DFT results

We ran HSE06 on MgCd2Zn2O5 (R3m) and found that its computed band gap is 1.8 eV. We ran LDA on CaRhSn5 (P4/mmm) and found that its density of electronic states g(E) within roughly 0.2 eV on either side of the Fermi level is 0.352 states/eV per atom.